crystal, case, theory, remark, shift in adsorption energy vs. the clean surface (positive if weaker) [eV]
TiCpCl3 adsorbed on Al-terminated Al3Ti(110) precovered with 7.1 CH3 per nm², simulation cell of 1.4 nm² in the surface plane, optB88-vdW//rev-vdW-DF2, the same calculation in rev-vdW-DF2 missed its lab check on clean surfaces; an adsorbed state may be short-lived; the layer has a lower arrangement that the search missed; the layer is metastable; it binds differently on the clean surface, 0.44
RuO(CH2CHCHCH2) adsorbed on Ru(10-15) precovered with 8.9 O per nm², 1.35 nm² cell, r2SCAN+rVV10//rev-vdW-DF2, "the same calculation in rev-vdW-DF2 missed its lab check on clean surfaces; the layer rearranges into a higher form than its reference, and a lower one may exist; a bond is so stretched that an adsorbate may be little more than its pieces; the search may have missed a lower arrangement of the layer", 2.45
"WO₂Cl₂ adsorbed on (112)-oriented, Si-terminated tetragonal WSi₂ after prior adsorption of 5.6 I atoms/nm²", simulation cell of 1.24 nm² in the surface plane, rev-vdW-DF2, this method missed its lab check on clean surfaces; the surface itself rearranges; the layer rearranges into a lower form than its reference; an adsorbed state may be short-lived; it may split as it lands; may include a further rebuilding of the surface, 1.69
SiH₃Cl adsorbed on silicon-terminated TaSi₂(101̄2) after deposition of 11.8 at./nm² of silicon, simulation cell of 1.53 nm² in the surface plane, rev-vdW-DF2, this method missed its lab check on clean surfaces; it may split as it lands; it binds differently on the clean surface, 0.53
SiH3SiHSiH3 adsorbed on Si-terminated IrSi(011) (axes b < a < c) precovered with 2.5 CH2CHCH2 per nm², simulation cell of 1.57 nm² in the surface plane, rev-vdW-DF2, "this method missed its lab check on clean surfaces; the layer rearranges into a higher form than its reference, and a lower one may exist; an adsorbate has partly split; an adsorbed state may be short-lived", 1.05
SiH3SiH2 adsorbed on Si-terminated CoSi2(111) precovered with 2.7 Me-amd per nm², "1.49 nm² cell, Me-amd: N,N'-dimethylacetamidinate", r2SCAN+rVV10//rev-vdW-DF2, "the same calculation in rev-vdW-DF2 missed its lab check on clean surfaces; the layer rearranges into a higher form than its reference, and a lower one may exist; a bond is so stretched that an adsorbate may be little more than its pieces; the layer has a lower arrangement that the search missed; the clean surface was searched harder than the layer; the clean surface's cell may differ in width", 1.23
Al(CH₃)₂_ad on the RhAl(110) facet terminated by both Al and Rh and already bearing F adatoms at an areal density of 11.9 nm⁻², simulation cell of 1.01 nm² in the surface plane, rev-vdW-DF2, this method missed its lab check on clean surfaces; the surface itself rearranges; the layer rearranges into a lower form than its reference; an adsorbed state may be short-lived; the layer has a lower arrangement that the search missed; may include a further rebuilding of the surface; it binds differently on the clean surface, -1.32
NiCp adsorbed on Si-terminated NiSi2(111) precovered with 15.6 Ni per nm², simulation cell of 1.15 nm² in the surface plane, optB88-vdW//rev-vdW-DF2, the same calculation in rev-vdW-DF2 missed its lab check on clean surfaces; it binds differently on the clean surface, 0.08
(CH3)3CNH2 adsorbed on Rh(111) precovered with 1.3 hfac per nm², "1.57 nm² cell, hfac: hexafluoroacetylacetonate", RPBE//rev-vdW-DF2, the same calculation in rev-vdW-DF2 missed its lab check on clean surfaces; the clean surface's cell may differ in width, -0.01
Ni(CO)₄_ad on the NiAl(110) facet terminated by both Al and Ni and already bearing CO at a surface density of 6.4 nm⁻², simulation cell of 0.94 nm² in the surface plane, RPBE//rev-vdW-DF2, the same calculation in rev-vdW-DF2 missed its lab check on clean surfaces; an adsorbed state may be short-lived; it binds differently on the clean surface, 0.69
SiH₂I₂ adsorbed on Ni-terminated δ-Ni₂Si(100) (axes b < a < c) precovered with 5.7 Cl per nm², simulation cell of 1.05 nm² in the surface plane, r2SCAN+rVV10//rev-vdW-DF2, the same calculation in rev-vdW-DF2 missed its lab check on clean surfaces; an adsorbed state may be short-lived; it may split as it lands; an adsorbate has partly split, 1.20
Ir(EtCp)(chd) adsorbed on Ir(211) precovered with 7.7 NH per nm², "1.82 nm² cell, chd: 1,3-cyclohexadiene", r2SCAN+rVV10//rev-vdW-DF2, "the same calculation in rev-vdW-DF2 missed its lab check on clean surfaces; an adsorbate's ring lies on the surface, and has nearly left its metal; it binds differently on the clean surface", 3.01
MoF5 adsorbed on Si-terminated Mo3Si(110) precovered with 5.2 I per nm², 1.35 nm² cell, rev-vdW-DF2, this method missed its lab check on clean surfaces; an adsorbed state may be short-lived, 0.70
Pt(CH3)2(CO)2 adsorbed on Si-terminated PtSi(011) (axes b < a < c) precovered with 3.8 N(CH3)2 per nm², 1.58 nm² cell, optB88-vdW//rev-vdW-DF2, the same calculation in rev-vdW-DF2 missed its lab check on clean surfaces; it may split as it lands, 0.56
adsorbed H₂O on Mo(321) with preadsorbed C₆H₆ at 1.2 per nm², simulation cell of 1.67 nm² in the surface plane, optB88-vdW//rev-vdW-DF2, the same calculation in rev-vdW-DF2 missed its lab check on clean surfaces; the clean surface's cell may differ in width, -0.08
SiH3SiH2 adsorbed on Ru/Si-terminated CsCl-type RuSi(110) precovered with 16.5 Ru per nm², simulation cell of 0.97 nm² in the surface plane, optB88-vdW//rev-vdW-DF2, the same calculation in rev-vdW-DF2 missed its lab check on clean surfaces; the program warned about an electronic state; an adsorbed state may be short-lived; a bond is so stretched that an adsorbate may be little more than its pieces, -0.09
atomic I adsorbed on Ni/Si-terminated NiSi(111) precovered with 1.9 dmap per nm², "1.54 nm² cell, dmap: 1-dimethylamino-2-propoxide", RPBE//rev-vdW-DF2, the same calculation in rev-vdW-DF2 missed its lab check on clean surfaces; the layer has a lower arrangement that the search missed; the clean surface's cell may differ in width, -0.61
SiH3Cl adsorbed on Si-terminated NbSi2(10-12) precovered with 13.7 Si per nm², 1.53 nm² cell, RPBE//rev-vdW-DF2, the same calculation in rev-vdW-DF2 missed its lab check on clean surfaces; an adsorbed state may be short-lived; the layer has a lower arrangement that the search missed; it binds differently on the clean surface, 0.41
Al(CH₃)₃ adsorbed on the CH₃-precovered Al-terminated Al₃Ta(110) surface (8.6 CH₃/nm²), simulation cell of 1.4 nm² in the surface plane, r2SCAN+rVV10//rev-vdW-DF2, the same calculation in rev-vdW-DF2 missed its lab check on clean surfaces; an adsorbed state may be short-lived; it may split as it lands; the layer has a lower arrangement that the search missed; it binds differently on the clean surface, 0.84
Ti(N(CH3)2)4 adsorbed on Si-terminated C54-TiSi2(111) precovered with 7.7 CH3 per nm², 1.82 nm² cell, RPBE//rev-vdW-DF2, the same calculation in rev-vdW-DF2 missed its lab check on clean surfaces; the surface itself rearranges; the clean surface was searched harder than the layer; it binds differently on the clean surface, 0.06
MoO₂Br₂ on Si-terminated tetragonal MoSi₂(112) with 4.0 N(CH₃)₂ nm⁻² preadsorbed, simulation cell of 1.24 nm² in the surface plane, r2SCAN+rVV10//rev-vdW-DF2, the same calculation in rev-vdW-DF2 missed its lab check on clean surfaces; the surface itself rearranges; an adsorbed state may be short-lived, 0.14
SiH3Cl adsorbed on Si-terminated MnP-type RhSi(011) (axes b < a < c) precovered with 4.4 PF3 per nm², simulation cell of 1.58 nm² in the surface plane, optB88-vdW//rev-vdW-DF2, the same calculation in rev-vdW-DF2 missed its lab check on clean surfaces; an adsorbed state may be short-lived; it binds differently on the clean surface, 0.13
CO₂ adsorbed on the CO-precovered Al-terminated RuAl(100) surface (11.2 CO/nm²), simulation cell of 1.07 nm² in the surface plane, r2SCAN+rVV10//rev-vdW-DF2, the same calculation in rev-vdW-DF2 missed its lab check on clean surfaces; an adsorbed state may be short-lived; it binds differently on the clean surface, 1.64
AlH(CH3)2 adsorbed on Al-terminated θ-CuAl2(001) precovered with 1.1 iPr-amd per nm², "1.83 nm² cell, iPr-amd: N,N'-diisopropylacetamidinate", rev-vdW-DF2, this method missed its lab check on clean surfaces; the clean surface's cell may differ in width, -0.02